DFT results

Compound & Case & Theory & Remark & Result \\
\hline
pristine Cu(100) & MoCl5 adsorbed on a full inhibitor layer of aniline (bound by aniline → C6H6N* + ½ H2; 3.9 per nm²), less one molecule per cell,, cell footprint 1.01 nm² & transition-state theory on optB88-vdW//r2SCAN+rVV10 & not checked against measurements; the inhibitors move aside, over an unknown barrier; with estimated vibrations & Arrhenius activation energy of molecular desorption (400 °C) 3.13 eV; log10 of the rate constant of molecular desorption in s⁻¹ (250 °C) -12.6; log10 of the rate constant of molecular desorption in s⁻¹ (400 °C) -5.9; log10 of the rate constant of molecular desorption in s⁻¹ (550 °C) -1.6 \\
amorphous HfO2 with 6.7 F per nm² & tricarbonyl(trimethylenemethane)ruthenium adsorbed on a full inhibitor layer of butanethiol (bound by BuSH + F* → C4H9S* + HF; 4.2 per nm²), 1.19 nm² cell & transition-state theory on r2SCAN+rVV10 & not checked against measurements; one patch of a glass that a learned potential made; the slab has a lower form; with estimated vibrations & Arrhenius activation energy of molecular desorption (250 °C) 0.58 eV; log10 of the prefactor of molecular desorption in s⁻¹ (250 °C) 17.6; log10 of the rate constant of molecular desorption in s⁻¹ (150 °C) 10.7; log10 of the rate constant of molecular desorption in s⁻¹ (250 °C) 12.0; log10 of the rate constant of molecular desorption in s⁻¹ (350 °C) 12.9 \\
amorphous Si3N4 with 4.3 NH2 and 4.3 NH per nm², carrying the product of N-H* + Ru(EtCp)(NC4H4) → N-Ru(EtCp)* + pyrrole & H2 adsorbed, cell footprint 1.16 nm² & transition-state theory on HSE06-D3(BJ)//r2SCAN+rVV10 & not checked against measurements; one patch of a glass that a learned potential made; the precursor's own reaction is doubtful; the slab has a lower form & Arrhenius activation energy of molecular desorption (250 °C) 0.04 eV; log10 of the rate constant of molecular desorption in s⁻¹ (150 °C) 12.5; log10 of the rate constant of molecular desorption in s⁻¹ (250 °C) 12.6; log10 of the rate constant of molecular desorption in s⁻¹ (350 °C) 12.6; log10 of the rate constant of molecular desorption in s⁻¹ (450 °C) 12.6 \\
F-terminated amorphous Al$_{2}$O$_{3}$ (7.2 F nm⁻²) & bis(ethylcyclopentadienyl)ruthenium adsorbed, cell footprint 1.11 nm² & transition-state theory on rev-vdW-DF2//r2SCAN+rVV10 & not checked against measurements; one patch of a glass that a learned potential made; the slab has a lower form & Arrhenius activation energy of molecular desorption (250 °C) 1.03 eV; log10 of the rate constant of molecular desorption in s⁻¹ (150 °C) 5.4; log10 of the rate constant of molecular desorption in s⁻¹ (250 °C) 7.7; log10 of the rate constant of molecular desorption in s⁻¹ (350 °C) 9.3; log10 of the rate constant of molecular desorption in s⁻¹ (450 °C) 10.4 \\
pristine Ru(0001) & HfCl4 adsorbed on a full inhibitor layer of p-toluidine (bound by toluidine → C7H8N* + ½ H2; 1.9 per nm²), less one molecule per cell,, cell footprint 1.57 nm² & transition-state theory on rev-vdW-DF2//r2SCAN+rVV10 & not checked against measurements; with estimated vibrations & Arrhenius activation energy of molecular desorption (250 °C) 2.57 eV; log10 of the rate constant of molecular desorption in s⁻¹ (150 °C) -13.0; log10 of the rate constant of molecular desorption in s⁻¹ (250 °C) -7.1; log10 of the rate constant of molecular desorption in s⁻¹ (350 °C) -3.2 \\
bare Pt(111) & H2O adsorbed on a full inhibitor layer of 3-hexyne (bound by hexyne → C6H9* + ½ H2; 3.0 per nm²), 1.67 nm² cell & transition-state theory on r2SCAN+rVV10 & this method missed its lab check on layers' densities and losses & Arrhenius activation energy of molecular desorption (250 °C) 0.19 eV; log10 of the prefactor of molecular desorption in s⁻¹ (250 °C) 13.7; log10 of the rate constant of molecular desorption in s⁻¹ (150 °C) 11.4; log10 of the rate constant of molecular desorption in s⁻¹ (250 °C) 11.9; log10 of the rate constant of molecular desorption in s⁻¹ (350 °C) 12.2; log10 of the rate constant of molecular desorption in s⁻¹ (450 °C) 12.4 \\
SiOCH, modeled as methylated amorphous SiO$_{2}$ with 2.8 Si-CH$_{3}$ and 1.4 OH per nm² & bis(hexafluoroacetylacetonato)copper adsorbed on a full inhibitor layer of (dimethylamino)trimethylsilane (bound by SiMe3(NMe2) + H* → SiC3H9* + C2H7N; 0.7 per nm²), cell footprint 1.45 nm² & transition-state theory on optB88-vdW//r2SCAN+rVV10 & not checked against measurements; crowded by its periodic images; one patch of a glass that a learned potential made; the slab may have a lower form; with estimated vibrations & Arrhenius activation energy of molecular desorption (250 °C) 1.24 eV; log10 of the rate constant of molecular desorption in s⁻¹ (150 °C) 3.7; log10 of the rate constant of molecular desorption in s⁻¹ (250 °C) 6.6; log10 of the rate constant of molecular desorption in s⁻¹ (350 °C) 8.5 \\
W(110) with a (2×1) overlayer of 0.5 ML O in threefold hollow sites & RuO4 adsorbed, cell footprint 1.13 nm² & transition-state theory on rev-vdW-DF2//r2SCAN+rVV10 & not checked against measurements; a bond of the adsorbed molecule is much longer than in the gas; includes a rearrangement of the surface & Arrhenius activation energy of molecular desorption (250 °C) 6.41 eV; log10 of the rate constant of molecular desorption in s⁻¹ (150 °C) -58.9; log10 of the rate constant of molecular desorption in s⁻¹ (250 °C) -44.2; log10 of the rate constant of molecular desorption in s⁻¹ (350 °C) -34.3; log10 of the rate constant of molecular desorption in s⁻¹ (450 °C) -27.2 \\
pristine Ta(110) & HfCl4 adsorbed on a full inhibitor layer of aniline (bound by aniline → C6H6N* + ½ H2; 2.4 per nm²), cell footprint 1.23 nm² & transition-state theory on r2SCAN+rVV10 & not checked against measurements; with estimated vibrations & Arrhenius activation energy of molecular desorption (250 °C) 0.94 eV; log10 of the prefactor of molecular desorption in s⁻¹ (250 °C) 17.9; log10 of the rate constant of molecular desorption in s⁻¹ (150 °C) 6.7; log10 of the rate constant of molecular desorption in s⁻¹ (250 °C) 8.9; log10 of the rate constant of molecular desorption in s⁻¹ (350 °C) 10.3 \\
amorphous MoO3 with 4.1 OH per nm² (a model of molybdenum's native oxide) & MoO2Cl2 adsorbed on a full inhibitor layer of acetic acid (bound by AcOH + OH* → C2H3O2* + H2O; 4.1 per nm²), 1.46 nm² cell & transition-state theory on r2SCAN+rVV10 & not checked against measurements; a structure isn't fully relaxed; one patch of a glass that a learned potential made; the reference layer relaxed to a lower form; with estimated vibrations & Arrhenius activation energy of molecular desorption (400 °C) 0.74 eV; log10 of the prefactor of molecular desorption in s⁻¹ (400 °C) 18.1; log10 of the rate constant of molecular desorption in s⁻¹ (250 °C) 11.0; log10 of the rate constant of molecular desorption in s⁻¹ (400 °C) 12.6 \\
Ge(100)-(2×1), with one H on each dimer atom & Si2H6 adsorbed, 1.28 nm² cell & transition-state theory on ωB97M-V//r2SCAN+rVV10 & not checked against measurements & Arrhenius activation energy of molecular desorption (250 °C) 0.40 eV; log10 of the rate constant of molecular desorption in s⁻¹ (150 °C) 10.7; log10 of the rate constant of molecular desorption in s⁻¹ (250 °C) 11.7; log10 of the rate constant of molecular desorption in s⁻¹ (350 °C) 12.3; log10 of the rate constant of molecular desorption in s⁻¹ (450 °C) 12.7 \\
pristine Rh(111) & tricarbonyl(trimethylenemethane)ruthenium adsorbed on a full inhibitor layer of (dimethylamino)trimethylsilane (bound by SiMe3(NMe2) → SiC5H14N* + ½ H2; 2.0 per nm²), cell footprint 0.99 nm² & transition-state theory on rev-vdW-DF2//r2SCAN+rVV10 & not checked against measurements; its electronic state is in doubt; r2SCAN+rVV10's magnetism here may be an artefact; with estimated vibrations & Arrhenius activation energy of molecular desorption (250 °C) 0.55 eV; log10 of the rate constant of molecular desorption in s⁻¹ (150 °C) 11.0; log10 of the rate constant of molecular desorption in s⁻¹ (250 °C) 12.3 \\
pristine Mo(110) & MoO2Cl2 adsorbed on a full inhibitor layer of (dimethylamino)dimethyl(octyl)silane (bound by SiMe2(nOct)(NMe2) → SiC12H28N* + ½ H2; 2.6 per nm²), cell footprint 1.54 nm² & transition-state theory on r2SCAN+rVV10 & not checked against measurements; the adsorbed precursor is ionized, so this holds only at about one per cell; with estimated vibrations & Arrhenius activation energy of molecular desorption (400 °C) 1.23 eV; log10 of the prefactor of molecular desorption in s⁻¹ (400 °C) 16.4; log10 of the rate constant of molecular desorption in s⁻¹ (250 °C) 4.5; log10 of the rate constant of molecular desorption in s⁻¹ (400 °C) 7.2; log10 of the rate constant of molecular desorption in s⁻¹ (550 °C) 8.9 \\
pristine TiN(100) & MoCl5 adsorbed on a full inhibitor layer of ethanethiol (bound by EtSH → C2H5S* + ½ H2; 5.0 per nm²), cell footprint 1.78 nm² & transition-state theory on rev-vdW-DF2//r2SCAN+rVV10 & not checked against measurements; its electronic state is in doubt; the adsorbed precursor is ionized, so this holds only at about one per cell; with estimated vibrations & Arrhenius activation energy of molecular desorption (400 °C) 0.62 eV; log10 of the rate constant of molecular desorption in s⁻¹ (250 °C) 10.8; log10 of the rate constant of molecular desorption in s⁻¹ (400 °C) 12.2; log10 of the rate constant of molecular desorption in s⁻¹ (550 °C) 13.0 \\
clean (001) surface of C54-type TiSi$_{2}$ & MoCl5 adsorbed on a full inhibitor layer of bis(dimethylamino)dimethylsilane (bound by SiMe2(NMe2)2 → SiC4H12N* + C2H6N*; 1.3 per nm²), less one molecule per cell,, cell footprint 1.57 nm² & transition-state theory on r2SCAN+rVV10 & not checked against measurements; the slab has a lower form; with estimated vibrations & Arrhenius activation energy of molecular desorption (400 °C) 7.73 eV; log10 of the prefactor of molecular desorption in s⁻¹ (400 °C) 19.4; log10 of the rate constant of molecular desorption in s⁻¹ (250 °C) -55.2; log10 of the rate constant of molecular desorption in s⁻¹ (400 °C) -38.5; log10 of the rate constant of molecular desorption in s⁻¹ (550 °C) -28.0 \\
pristine Co(0001) & bis(cyclopentadienyl)cobalt adsorbed on a full inhibitor layer of butanethiol (bound by BuSH → C4H9S* + ½ H2; 6.1 per nm²), less one molecule per cell,, cell footprint 1.47 nm² & transition-state theory on optB88-vdW//r2SCAN+rVV10 & not checked against measurements; its electronic state is in doubt; with estimated vibrations & Arrhenius activation energy of molecular desorption (250 °C) 0.57 eV; log10 of the rate constant of molecular desorption in s⁻¹ (150 °C) 9.7; log10 of the rate constant of molecular desorption in s⁻¹ (250 °C) 11.0; log10 of the rate constant of molecular desorption in s⁻¹ (350 °C) 11.9 \\
H-terminated Si$_{0.5}$Ge$_{0.5}$(100)-(2×1) (one H per dimer atom) & bis(cyclopentadienyl)ruthenium adsorbed, cell footprint 1.22 nm² & transition-state theory on r2SCAN+rVV10 & not checked against measurements; one random arrangement of the alloy & Arrhenius activation energy of molecular desorption (250 °C) 0.47 eV; log10 of the prefactor of molecular desorption in s⁻¹ (250 °C) 16.2; log10 of the rate constant of molecular desorption in s⁻¹ (150 °C) 10.6; log10 of the rate constant of molecular desorption in s⁻¹ (250 °C) 11.7; log10 of the rate constant of molecular desorption in s⁻¹ (350 °C) 12.4; log10 of the rate constant of molecular desorption in s⁻¹ (450 °C) 12.9 \\